With LDA, we obtain for O8 P2 Sr1 Ta1 (C2/m) (+2% biaxial strain in (001), no Poisson relaxation) a N(E) within ~0.4 eV of E$_F$ of 0.433 states/eV per atom.
With PBEsol, we obtain for As1 In3 N1 Sb1 (P3m1) (-0.5% [1$\bar{1}$00] uniaxial strain) a calculated energy gap of 0.00 eV.